Computed values

crystal, symmetry, functional, remark, result
Na2MgZrS4, P2/m, PBEsol, -, bulk modulus 53 GPa
LuCoC2, Amm2, PET-OMat-S (machine-learned potential), without LO-TO splitting, highest zone-center phonon frequency 1329 cm⁻¹